First-principles data

Compound & Symmetry & System & Method & Remark & top zone-centre optical mode [cm^-1] \\
\hline
Ru2 Si2 Yb1 & I4/mmm & - & MACE-MPA-0 (machine-learned potential) & without LO-TO splitting & 376 \\
ordered Ga$_{0.8}$Al$_{0.2}$P$_{0.2}$As$_{0.8}$ & R3m & -0.75% biaxial strain in the (0001) plane & PBEsol & without LO-TO splitting & 431 \\
Cu2 Mn1 S1 Se3 Sn1 & Cm & - & r²SCAN & without LO-TO splitting & 306 \\
Mo1 Ta1 W2 & Immm & at 8 GPa & PET-OMAD-S (machine-learned potential) & without LO-TO splitting & 262 \\
MgZn5S4Te2 & P3m1 & - & PBEsol & without LO-TO splitting & 339 \\
Zr3CoNi2Ga3 & P-62m & - & PET-OMat-S (machine-learned potential) & without LO-TO splitting & 241 \\
Cs1 H4 Tl1 Zn1 & I4mm & - & PET-MAD-S 1.6 (machine-learned potential) & without LO-TO splitting & 1496 \\
Co1 Cu1 Pt1 & P4/nmm & - & HSE06 & without LO-TO splitting & 274 \\
ordered Cd$_{0.25}$Hg$_{0.5}$Zn$_{0.25}$Te & Pmm2 & - & r²SCAN & without LO-TO splitting & 169 \\
lithium thioantimonate (Li$_{3}$SbS$_{4}$) & P-43m & +0.5% biaxial strain in the (001) plane & PBEsol & without LO-TO splitting & 398 \\
L10 NiFe & P4/mmm & -1.5% uniaxial strain along [100] & r²SCAN & without LO-TO splitting & 307 \\
cubic Mn$_{2}$RuSn & F-43m & on the lattice of Mn2FeSn & PBEsol & doubtful; without LO-TO splitting & 278 \\